Calculated properties

Task: estimate the GGA-PBEsol result for TiHfO<sub>4</sub> [I-4m2] (uniaxial [001] strain of +1%).
Answer: calculated energy band gap 2.29 eV
Measurements on TiHfO4 (orthorhombic, Pbcn) find an optical gap of 3.42 eV (film, annealed, indirect allowed transition, XPS Hf:Ti 0.38:0.62, optical absorption).